Within transition-state theory on rev-vdW-DF2//r2SCAN+rVV10, the reaction Si3H8 → SiH2(SiH3)* + SiH3* on a-HfO$_2$ with an OH site density of 6.7 sites/nm² (lateral cell area 1.19 nm², under 10 Pa of gas) (remark: this method missed its lab check on sticking probabilities; a higher saddle may lie on the way; a lower path may exist; one patch of a glass that a learned potential made; other bonds change too; with estimated vibrations) is found to have a log10 k$_{fwd}$ (k$_{fwd}$ in s⁻¹, adsorbed reactant) at 250 °C of 0.9.